{"formula": "α-quartz SiO2(0001) with 9.7 geminal silanols per nm²", "case": "surface O atom (bonded to Si, and to Hf of the adsorbate; accepting an H bond from O; 0.3 Å above the adsorbate-free surface's top heavy atom) beside reacted Hf(NEtMe)4 (turned into C12H33HfN4 (with H from the slab, on O)), coverage 0.70 per nm²", "xc": "PBEsol ΔSCF on r2SCAN+rVV10 geometries", "remark": "its lab check passed, but had no case like this; other products may be lower", "O 1s BE (vs. E_vac of the adsorbate-free surface, one-point calibration to experiment) [eV]": 536.21, "O 1s core-level shift with respect to the substrate line [eV]": -1.77}